{"compound": "S substituting for Al at the Σ3 (111)[1-10] symmetric tilt grain boundary in RhAl with the CsCl structure", "system": "areal solute density 1/0.61 nm⁻²", "method": "GGA-PBEsol", "remark": "not checked against measurements", "segregation energy from a substitutional site in bulk RhAl (negative if bound) (most stable site) [eV]": -1.79}